DFT results

Hf2CaSrO6 (P4/mmm) / TPSS (remark: doubtful: it includes the strain energy of another functional's geometry) / formation energy: -3.37 eV/atom
SbFeO3 (R3m) / DFT (r2SCAN) / volume: 13.0 Å³/atom
ordered Ga0.75Al0.25N (Cm), -1.5% uniaxial strain along [001] / DFT-PBEsol / mean electron effective mass: 0.21 m_e
Al2In2P3As (Pm) / DFT-PBEsol / volume: 23.4 Å³/atom
CaAl2ZrO6 (P4/mmm) / rigid-ion Morse (force field) / volume: 9.8 Å³/atom
alpha-quartz GeO2 (P3221) / DFT-PBE / energy relative to the rutile structure: -2.25 meV/atom
ordered Sn0.25Si0.75O2 (R3m) / rigid-ion Morse (force field) / volume: 19.6 Å³/atom
GaAlCs2S4 (C2), +1.2% biaxial strain in the (001) plane / MS2 / mean electron effective mass: 0.43 m_e
ReSnSTe3 (P3m1) / r2SCAN+rVV10 / volume: 25.0 Å³/atom
Ni2FeMn (Pmm2) / DFT-PBEsol / theoretical band gap: 0.00 eV
ZrHfO4 (P-4m2) / DFT-PBE / theoretical band gap: 4.35 eV
GaCaGeH (P3m1) / PET-OMAD-S (machine-learned potential) (remark: without LO-TO splitting) / highest zone-center phonon frequency: 1178 cm-1
GaNi4V4Si3 (P-43m) / DFT-PBE / formation energy: -0.30 eV/atom
ZnCd2S3 (P3m1), on the lattice of Cd2ZnSe3 / PBE+D3 / theoretical smallest direct gap: 0.906 eV
Mg2PBr (P-6m2), +3% shear strain between [1-100] and [11-20] / DFT-PBEsol / mean distance to the nearest neighbour: 2.636 Å / shortest distance from Mg to its first shell of neighbours: 2.631 Å / longest distance from Mg to its first shell of neighbours: 2.665 Å
ordered MoS1.5Se0.5 (P3m1) / DFT (r2SCAN) / mean electron effective mass: 0.56 m_e